trigonal CN2Ta6 (space group P312), +0.8% biaxial strain in the (10-10) plane by BLYP -> near-Fermi-level density of states (DOS, window half-width ≈ 0.2 eV) 0.321 states/eV per atom, energy relative to the unstrained structure 2.723 meV atom⁻¹, ⟨σ∥⟩ (tension positive) 3.634 GPa
Ge2VSbTe5 (space group P3m1) by HSEsol -> maximum atom-resolved spin moment 2.103 μB